{"formula": "gas-phase protolysis Ru(Me-amd)2(CO)2 + HI → Ru(Me-amd)I(CO)2 + HMe-amd", "case": "HMe-amd: N,N'-dimethylacetamidine, Me-amd: N,N'-dimethylacetamidinate", "xc": "PW6B95-D3(BJ)//ωB97X-D3(BJ)", "remark": "the same calculation in ωB97M-V missed its lab check on activation energies", "singlet TS enthalpy at 298 K with respect to the isolated reactants (step 2 of 2) [kJ/mol]": -43.5}
{"formula": "amorphous In-Zn mixed oxide with a molar In-to-Zn ratio of 5:1", "case": "In atom (bonded to 5 O at 2.06 to 2.30 Å) (the lower in coupling of 2 such), defect-free, melt-quenched sample 5", "xc": "r2SCAN meta-GGA", "remark": "such values missed their lab check, which had only other elements; a learned potential made the glass", "C_Q(¹¹⁵In) [MHz]": -230, "EFG asymmetry parameter η": 0.55}